Computed values

When Ba$_{4}$Sb$_{2}$S (space group I4/mmm) is calculated with r2SCAN+SOC, the electron effective mass is 0.31 m₀. We ran DFT (PBEsol) on ordered Cd$_{0.5}$Hg$_{0.5}$SiP$_{2}$ (space group I$\bar{4}$) (on the lattice of MgHgSi2P4) and found that its electron effective mass is 0.31 m₀. We ran HISS on C4H5BrClN3 (space group P-1) (+1.5% biaxial strain in the (001) plane) and found that its electron effective mass is 3.11 m₀. When Li$_{2}$CaPbCl$_{6}$ (space group R3) (+1.5% uniaxial strain along [0001]) is calculated with DFT (PBEsol), the electron effective mass is 1.09 m₀. When In3Al3P2As4 (space group P3m1) is calculated with vdW-DF3-opt1, the electron effective mass is 0.05 m₀. When orthorhombic PbCl$_{2}$ is calculated with GLLB-SC, the electron effective mass is 0.96 m₀. When CsLuZnF$_{6}$ (space group P312) is calculated with PBEsol+U, the electron effective mass is 0.56 m₀. When NiPS$_{3}$ (space group C2/m) (+2% uniaxial strain along [100]) is calculated with r2SCAN+rVV10, the electron effective mass is 1.78 m₀. We ran r2SCAN+SOC on Ga$_{4}$Al$_{3}$Sb$_{4}$As$_{3}$ (space group Imm2) (remark: doubtful) and found that its electron effective mass is 0.08 m₀. We ran hybrid DFT (HSE06) on Mg$_{2}$YBiO$_{6}$ (space group R3) and found that its electron effective mass is 0.53 m₀. When Zn6Hg2S6TeSe (space group Imm2) (+0.8% biaxial strain in the (001) plane) is calculated with hybrid DFT (HSE06), the electron effective mass is 0.15 m₀. When Cd6S2SeTe3 (space group Cm) (+1% biaxial strain in the (001) plane) is calculated with DFT (PBEsol), the electron effective mass is 0.05 m₀. We ran TASK on Ca$_{3}$SiN$_{3}$ (space group R$\bar{3}$) (on the lattice of Sr3SiN3) and found that its electron effective mass is 1.09 m₀. When Ca$_{2}$ScNbO$_{6}$ (space group Fm$\bar{3}$m) is calculated with DFT (PBEsol), the electron effective mass is 0.56 m₀. We ran r2SCAN+D3(BJ) on SiCl$_{4}$ (space group I$\bar{4}$3m) and found that its electron effective mass is 0.76 m₀. We ran vdW-DF on Mg$_{2}$Zn$_{5}$O$_{7}$ (space group Imm2) (Imm2 order with 29% unlike pairs) and found that its electron effective mass is 0.23 m₀. We ran EV93 on Lu2TiNbO7 (space group Cmcm) (remark: doubtful) and found that its electron effective mass is 7.63 m₀. We ran DFT (r2SCAN) on ordered Sn$_{0.5}$Ge$_{0.5}$Si$_{2}$N$_{4}$ (space group Pm) (+1% uniaxial strain along [100]) and found that its electron effective mass is 0.44 m₀. When Cs3SO4F (space group I4/mcm) is calculated with DFT (r2SCAN), the electron effective mass is 0.42 m₀. When chalcopyrite CuBSe$_{2}$ (space group I$\bar{4}$2d) (-1.5% biaxial strain in the (001) plane) is calculated with DFT (PBEsol), the electron effective mass is 0.43 m₀. When ordered PbZnSe$_{0.5}$Te$_{0.75}$S$_{0.75}$ (space group Pm) (on the lattice of Pb4Sn4Se2Te3S3) is calculated with DFT (PBEsol) (remark: doubtful: a control may not isolate what it is meant to, or may not be quite as described), the electron effective mass is 0.46 m₀. We ran rVV10 on C$_{7}$H$_{9}$NO$_{2}$Se (space group P1) and found that its electron effective mass is 1.24 m₀. We ran r2SCAN+D3(BJ)-ATM on BaSr$_{2}$Sc$_{2}$O$_{6}$ (space group I4/mmm) and found that its electron effective mass is 1.06 m₀. When SrCu$_{2}$SiS$_{4}$ (space group P$\bar{4}$2c) (at 1.5 GPa) is calculated with DFT (PBEsol) (remark: doubtful), the electron effective mass is 0.28 m₀. When RbTlZn$_{2}$As$_{2}$ (space group P$\bar{3}$m1) is calculated with DFT (PBEsol), the electron effective mass is 0.04 m₀. When monoclinic benzene (C$_{6}$H$_{6}$) (space group P2$_{1}$/c) (at 2 GPa) is calculated with rVV10, the electron effective mass is 1.15 m₀. When Sc3Ga2Al3P8 (space group Cmm2) (+1.6% biaxial strain in the (001) plane) is calculated with DFT (PBEsol), the electron effective mass is 0.35 m₀. When InGa$_{6}$N$_{7}$ (space group R3m) (-1.5% uniaxial strain along [1-100]) is calculated with DFT (PBEsol), the electron effective mass is 0.13 m₀. When CBr4 (space group I-42m) is calculated with SCAN+rVV10, the electron effective mass is 1.13 m₀. We ran hybrid DFT (HSE06) on MgLi$_{2}$SiSe$_{4}$ (space group I$\bar{4}$2m) and found that its electron effective mass is 0.25 m₀. We ran DFT (r2SCAN) on ordered In$_{0.4}$Ga$_{0.6}$P$_{0.8}$Sb$_{0.2}$ (space group Cm) (-1.2% uniaxial strain along [010]) and found that its electron effective mass is 0.09 m₀. We ran DFT (PBEsol) on Ag2MgSiO4 (space group I-4) (at 4 GPa) and found that its electron effective mass is 0.36 m₀.